Calculated properties

Formula	Symmetry	System	Theory	Shortest Bi–Mo bond length, q = 0 [Å]	off-center distance of the Bi dopant, charge state 0 [Å]	Shortest Bi–Mo bond length, q = -1 [Å]	off-center distance of the Bi dopant, charge state -1 [Å]
2H-MoSe2	P63/mmc	Bi on Se's site	HSE06	2.81	0.39	2.79	0.32